Calculated properties

According to r2SCAN, KLiWO4·H2O (space group Pbca, no. 61) has a mh* (∥ b) of 5.6 m₀, a hole effective mass along [100] of 21 m₀ and a hole effective mass along the c axis of 41 m₀.

According to r2SCAN+U, CoSc2SnO6 (space group R3, no. 146) has a hole effective mass along the c axis of 28 m₀.